First-principles data

rev-vdW-DF2 run on bare TiO₂(110) in the rutile structure, ordered monolayer of the thiol C6H6S (R-SH → RS* + H*, R = phenyl, H* on a surface anion) (remark: not checked against measurements; sensitive to the slab's thickness; a small difference, which magnifies errors; at one density or more, protons moved, so the layer isn't quite the equation's product) finished: energy change per molecule added on taking the packing density from 2.61 to 3.49 per nm² (negative if energy is released) = -0.8 eV
rev-vdW-DF2 run on bare rutile SnO2(110), ordered monolayer of the carboxylic acid C12H24O3 (R-COOH → RCOO* + H*, R = 11-hydroxyundecyl, H* on a surface anion) (remark: not checked against measurements; sensitive to the slab's thickness; a small difference, which magnifies errors; at one density or more, not every molecule is bonded to the surface; at one density or more, protons moved, so the layer isn't quite the equation's product) finished: energy change per molecule added on taking the packing density from 3.11 to 4.66 per nm² (negative if energy is released) = -1.9 eV
BEEF-vdW on rev-vdW-DF2 geometries run on bare RuO2(110), ordered monolayer of the thiol C12H26S (R-SH → RS* + H*, R = dodecyl, H* on a surface anion) (remark: not checked against measurements; r2SCAN+rVV10's magnetism here may be an artefact; a small difference, which magnifies errors; at one density or more, a packing that reacted further is lower, so the layer may not last; at one density or more, without spin, though the layer may be magnetic) finished: energy change per molecule added on taking the packing density from 3.40 to 5.10 per nm² (negative if energy is released) = -1.8 eV
optB88-vdW on rev-vdW-DF2 geometries run on bare tetragonal SrTiO3(001), TiO2-ended, ordered monolayer of the carboxylic acid C9H18O2 (R-COOH → RCOO* + H*, R = octyl, H* on a surface anion) (remark: not checked against measurements; a small difference, which magnifies errors) finished: energy change per molecule added on taking the packing density from 3.30 to 4.95 per nm² (negative if energy is released) = -1.9 eV
rev-vdW-DF2 run on adsorbate-free Ta(110) surface, ordered monolayer of the phosphonic acid C6H7O3P (R-PO(OH)2 → RPO3H* + ½ H2, R = phenyl) (remark: not checked against measurements; a small difference, which magnifies errors; at one density or more, a ring has leant over, and binds through its carbons; at one density or more, a proton has passed between the heads, so the equation gives their average form) finished: energy change per molecule added on taking the packing density from 3.72 to 4.35 per nm² (negative if energy is released) = -1.0 eV